Computed values

r2SCAN run on MgV4GaC2 [P-6m2, No. 187], v_{C}^{×} center, supercell of 32 atoms finished: density of electronic states g(E) within roughly 0.4 eV on either side of the Fermi level = 0.719 states/eV per atom
HSE06 run on WMo2Ge6 [Immm, No. 71], (0 1 0) facet, thickness t = 8.2 Å finished: theoretical E_gap = 0.00 eV
PBEsol run on Sr5AgO6 [C2/m, No. 12], (0 1 0) facet, thickness t = 5.3 Å finished: density of electronic states g(E) within roughly 0.2 eV on either side of the Fermi level = 0.309 states/eV per atom
MACE-MPA-0 (machine-learned potential) run on RhSn2 [Fm-3m, No. 225], (1 1 1) facet, thickness t = 10.9 Å finished: surface formation energy = 0.70 J m-2
r2SCAN run on Tl4InI5 [Immm, No. 71] finished: ΔE_f = -0.82 eV atom⁻¹
PBEsol+SOC run on Mg3VO4 [Pm-3m, No. 221], Cr_{V} center, substitution level 1/4 finished: M_tot per cell = 0.997 μB, maximum local spin moment = 3.413 μB, maximum absolute local orbital moment = 0.036 μB
PBEsol run on BaCo2Ga5 [Immm, No. 71], (1 0 0) facet, thickness t = 10.1 Å finished: surface formation energy = 1.21 J m-2
r2SCAN run on Ir4InSe8 [F-43m, No. 216], (0 0 1) facet, thickness t = 15.9 Å finished: surface formation energy = 0.45 J m-2